{"formula": "gaseous BiI3", "case": "name: bismuth triiodide", "xc": "ωB97M-V//ωB97X-D3(BJ)", "remark": "not checked against measurements; probably a little low, as the bonds to iodine come out too short", "vertical electron affinity (VEA) [eV]": 1.73, "vertical electron detachment energy of the anion [eV]": 3.85}
{"formula": "gaseous TaH", "case": "name: tantalum monohydride", "xc": "r2SCAN-D4//ωB97X-D3(BJ)", "remark": "not checked against measurements; a ground state's spin is unsure", "vertical electron affinity (VEA) [eV]": 0.74, "EA (adiabatic) [eV]": 0.77}
{"formula": "gaseous CrO2(OH)", "case": "name: hydroxodioxochromium", "xc": "CCSD(T)//ωB97X-D3(BJ)", "remark": "not checked against measurements; spin-contaminated", "vertical electron affinity (VEA) [eV]": 1.99, "EA (adiabatic) [eV]": 2.53, "vertical electron detachment energy of the anion [eV]": 3.23}
{"formula": "gaseous LaF", "case": "name: lanthanum monofluoride", "xc": "B2GP-PLYP-D3(BJ)//ωB97X-D3(BJ)", "remark": "not checked against measurements", "vertical electron affinity (VEA) [eV]": 0.67}
{"formula": "gaseous TiI2", "case": "name: titanium diiodide", "xc": "PBE0-D3(BJ)//ωB97X-D3(BJ)", "remark": "not checked against measurements; probably a little low, as the bonds to iodine come out too short", "vertical electron affinity (VEA) [eV]": 1.53}
{"formula": "gaseous WS", "case": "name: tungsten monosulfide", "xc": "r2SCAN-D4//ωB97X-D3(BJ)", "remark": "not checked against measurements; a ground state's spin is unsure", "vertical electron affinity (VEA) [eV]": 1.59, "EA (adiabatic) [eV]": 1.72, "vertical electron detachment energy of the anion [eV]": 1.80}
{"formula": "gaseous InFI", "case": "name: fluoroiodoindium", "xc": "ωB97M-V//ωB97X-D3(BJ)", "remark": "not checked against measurements; probably a little low, as the bonds to iodine come out too short", "vertical electron affinity (VEA) [eV]": 2.65, "vertical electron detachment energy of the anion [eV]": 3.47}
{"formula": "gaseous (COF)2", "case": "name: oxalyl fluoride", "xc": "r2SCAN-D4//ωB97X-D3(BJ)", "remark": "not checked against measurements", "vertical electron affinity (VEA) [eV]": 0.97, "vertical electron detachment energy of the anion [eV]": 2.17}
{"formula": "gaseous IrOI2", "case": "name: diiodooxoiridium", "xc": "PBE0-D3(BJ)//ωB97X-D3(BJ)", "remark": "not checked against measurements; probably a little low, as the bonds to iodine come out too short", "vertical electron affinity (VEA) [eV]": 2.51, "vertical electron detachment energy of the anion [eV]": 3.25}
{"formula": "gaseous SnBr3I", "case": "name: tribromoiodotin", "xc": "ωB97M-V//ωB97X-D3(BJ)", "remark": "not checked against measurements; probably a little low, as the bonds to iodine come out too short", "vertical electron affinity (VEA) [eV]": 1.62, "vertical electron detachment energy of the anion [eV]": 3.42}
{"formula": "gaseous NHBr", "case": "name: bromohydridonitrogen", "xc": "CCSD(T)//ωB97X-D3(BJ)", "remark": "not checked against measurements", "vertical electron affinity (VEA) [eV]": 1.26, "adiabatic EA (anion relaxes to weakly associated fragments) [eV]": 1.63, "anion vertical detachment energy (anion consists of loosely bound fragments) [eV]": 3.80}
{"formula": "gaseous LaBr", "case": "name: lanthanum monobromide", "xc": "B2GP-PLYP-D3(BJ)//ωB97X-D3(BJ)", "remark": "not checked against measurements; a ground state's spin is unsure; spin-contaminated", "vertical electron affinity (VEA) [eV]": 0.84, "EA (adiabatic) [eV]": 0.92}
{"formula": "gaseous OsOF4", "case": "name: tetrafluorooxoosmium", "xc": "ωB97M-V//ωB97X-D3(BJ)", "remark": "not checked against measurements", "vertical electron affinity (VEA) [eV]": 2.67, "EA (adiabatic) [eV]": 3.48, "vertical electron detachment energy of the anion [eV]": 4.17}
{"formula": "gaseous SnFI", "case": "name: fluoroiodotin", "xc": "CCSD(T)//ωB97X-D3(BJ)", "remark": "not checked against measurements; probably a little low, as the bonds to iodine come out too short", "vertical electron affinity (VEA) [eV]": 1.31, "vertical electron detachment energy of the anion [eV]": 1.61}
{"formula": "gaseous OsI3", "case": "name: osmium triiodide", "xc": "CCSD(T)//ωB97X-D3(BJ)", "remark": "not checked against measurements; probably a little low, as the bonds to iodine come out too short", "vertical electron affinity (VEA) [eV]": 2.72, "vertical electron detachment energy of the anion [eV]": 3.56}
{"formula": "gaseous Rh(NH2)", "case": "name: amidorhodium", "xc": "ωB97M-V//ωB97X-D3(BJ)", "remark": "not checked against measurements; spin-contaminated", "vertical electron affinity (VEA) [eV]": 0.54, "EA (adiabatic) [eV]": 0.68}